Calculated properties

Q: What does HSE give for minyulite (KAl2(PO4)2(OH)·4H2O)?
A: The electronic permittivity is 2.38, the refractive index is 1.54, the birefringence is 0.010, the reflectance below the gap is 0.046 and the electronic polarisability is 18.6 Å³ per formula unit.
Measurements on it find a refractive index of 1.534 (minyulite, at 589 nm, middle principal value).

Q: What does r²SCAN give for KLaPdO3 [C2/m, No. 12]?
A: The electronic permittivity is 5.15, the ionic permittivity is 8.55, the refractive index is 2.27, the birefringence is 0.539, the reflectance below the gap is 0.151 and the electronic polarisability is 13.3 Å³ per formula unit.

Task: estimate the HSE result for BaSiTe3 [P-1, No. 2].
Answer: electronic permittivity 7.28, refractive index 2.70, birefringence 0.312, reflectance below the gap 0.211 and electronic polarisability 28.8 Å³ per formula unit

Task: estimate the HSE result for TlHPO3 [P21/c, No. 14].
Answer: electronic permittivity 3.07, refractive index 1.75, birefringence 0.018, reflectance below the gap 0.075 and electronic polarisability 8.95 Å³ per formula unit

Task: estimate the r²SCAN+U result for MgNiPt2O6 [Cmmm, No. 65].
Answer: electronic permittivity 7.69, ionic permittivity 3.59, refractive index 2.77, birefringence 0.194, reflectance below the gap 0.221 and electronic polarisability 17.4 Å³ per formula unit

Task: estimate the HSE result for Li2C2O4 [P21/c].
Answer: electronic permittivity 2.47, refractive index 1.57, birefringence 0.204, reflectance below the gap 0.049 and electronic polarisability 6.04 Å³ per formula unit

Q: What does r²SCAN give for ZrOSe [P213]?
A: The electronic permittivity is 8.21, the ionic permittivity is 10.5, the refractive index is 2.87, the birefringence is 0.000, the reflectance below the gap is 0.233 and the electronic polarisability is 8.42 Å³ per formula unit.

Task: estimate the r²SCAN+U and HSE06 result for AgCuCr2O4 [P-6m2, No. 187].
Answer: electronic permittivity 5.73, ionic permittivity 3.06, refractive index 2.39, birefringence 0.193, reflectance below the gap 0.169 and electronic polarisability 13.4 Å³ per formula unit

Q: What does r²SCAN and r²SCAN+rVV10 give for Cs2Zn3S4 [Ibam, No. 72]?
A: The electronic permittivity is 4.40, the ionic permittivity is 4.23, the refractive index is 2.10, the birefringence is 0.137, the reflectance below the gap is 0.126 and the electronic polarisability is 28.6 Å³ per formula unit.

Q: What does r²SCAN give for LaAgO2 [R-3m, No. 166]?
A: The electronic permittivity is 4.48, the ionic permittivity is 7.04, the refractive index is 2.12, the birefringence is 0.060, the reflectance below the gap is 0.128 and the electronic polarisability is 9.96 Å³ per formula unit.

Q: What does HSE give for Ba6PtRu2O12Cl2 [P-3m1]?
A: The electronic permittivity is 3.71, the refractive index is 1.93, the birefringence is 0.029, the reflectance below the gap is 0.100 and the electronic polarisability is 50.4 Å³ per formula unit.

Q: What does HSE give for V3O5 [P-1]?
A: The electronic permittivity is 6.13, the refractive index is 2.48, the birefringence is 0.199, the reflectance below the gap is 0.180 and the electronic polarisability is 12.4 Å³ per formula unit.
When V3O5 (semiconducting low-temperature phase, P2/c) is measured, the electronic permittivity is 3.3 (single crystal, 296 K, reflectance spectra).